LDA run on InGaAsSb (space group R3m), (11-20) slab, 6.4 Å thick film finished: EA = 4.96 eV
MACE-MPA-0 (machine-learned potential) run on Ni3GeSi2 (space group Pmmn) finished: lowest ω_opt(Γ) (< 0 if imaginary) = 105.2 cm^-1
r²SCAN run on WSiC2 (space group P3m1), (11-20) slab, 6.2 Å thick film (remark: doubtful: it includes the strain energy of another functional's geometry) finished: γ_surf = 2.09 J/m^2
GGA-PBE run on Cu3TeS3Cl (space group Cm), neutral missing tellurium atom, 32-atom supercell at +0.5% (11-20) epitaxial strain finished: average outward relaxation of the first-neighbor shell around the defect = -0.181 Å, maximum host-atom displacement = 0.429 Å
GGA-PBEsol run on tungsten molybdenum selenide (WMoSe4), 2D sheet finished: calculated energy gap = 1.56 eV
PET-MAD-S 1.6 (machine-learned potential) run on GaAlNAs (space group R3m), mercury incorporated on the aluminum sublattice, site fraction 1/7 finished: substitution energy = 1.56 eV
r²SCAN run on magnesium tantalum nitride (MgTaN2), (110)-oriented film, parent-cubic {100} orientation, with a thickness of about 9 Å finished: electronic DOS in a window of about ±0.2 eV centered on the Fermi energy = 0.159 states/eV per atom
GGA-PBE run on Ti5Si3C (space group P63/mcm), neutral silicon on the carbon site, 36-atom host supercell finished: electronic DOS in a window of about ±0.4 eV centered on the Fermi energy = 0.562 states/eV per atom